Calculated properties

According to harmonic transition-state theory on optB88-vdW//rev-vdW-DF2, MoOCl₃(ad) → MoOCl₂(ad) + Cl(ad) on β-Mo₂N(001) (Mo/N-terminated) (remark: the same calculation in rev-vdW-DF2 missed its lab check on barriers; it probably has a faster way to split) has a log10 k_fwd (s⁻¹) at 200 °C of 9.0, a log10 k_fwd (s⁻¹) at 300 °C of 9.7, a log10 k_fwd (s⁻¹) at 400 °C of 10.2, a log10 of the reverse rate constant in s⁻¹ at 300 °C, per site at unit coverages of 10.3 and a log10 of the reactive sticking probability at 300 °C of 0.0. According to harmonic transition-state theory on RPBE//rev-vdW-DF2, the reaction Ru(PhEt)(chd)* + O* → Ru(PhEt)* + cyclo[CH(O)CH2CH2CHCHCH]* on Ru(10-15) (PhEt: ethylbenzene, chd: 1,3-cyclohexadiene) (remark: a bond is so stretched that an adsorbate may be little more than its pieces; the barrier may be far too high, as the path may not begin at the reactant's lowest pose; the path may not begin at the reactant's pose; DFT didn't follow the whole path) has a log₁₀(k_1/s⁻¹), forward step, per site with θ = 1 for each adsorbed reactant, T = 200 °C of -23.3, a log₁₀(k_1/s⁻¹), forward step, per site with θ = 1 for each adsorbed reactant, T = 300 °C of -17.0 and a log₁₀(k_1/s⁻¹), forward step, per site with θ = 1 for each adsorbed reactant, T = 400 °C of -12.5. At the harmonic transition-state theory on optB88-vdW//rev-vdW-DF2 level, the reaction Mo((CH3)3CN)2Cl2* + Zn(C2H5)* → Mo((CH3)3CN)2Cl* + Zn(C2H5)Cl* on Mo(110) (remark: the same calculation in rev-vdW-DF2 missed its lab check on barriers; the barrier may be far too high, as the path may not begin at the reactant's lowest pose; only an estimate, as no saddle converged; a reactant or product has no intact minimum) shows a log₁₀(k_1/s⁻¹), forward step, per site with θ = 1 for each adsorbed reactant, T = 200 °C of 3.6, a log₁₀(k_1/s⁻¹), forward step, per site with θ = 1 for each adsorbed reactant, T = 300 °C of 5.0 and a log₁₀(k_1/s⁻¹), forward step, per site with θ = 1 for each adsorbed reactant, T = 400 °C of 6.0. According to harmonic transition-state theory on r²SCAN+rVV10//rev-vdW-DF2, the reaction Ni(tmeda)Cl* → NiCl* + tmeda* on Si-terminated NiSi2(111) (tmeda: tetramethylethylenediamine) (remark: the same calculation in rev-vdW-DF2 missed its lab check on barriers; the barrier may be far too high, as the path may not begin at the reactant's lowest pose) has a log10 k_fwd (s⁻¹) at 200 °C of 5.1, a log10 k_fwd (s⁻¹) at 300 °C of 6.4, a log10 k_fwd (s⁻¹) at 400 °C of 7.3 and a log10 of the reverse rate constant in s⁻¹ at 300 °C, per site at unit coverages of 4.7.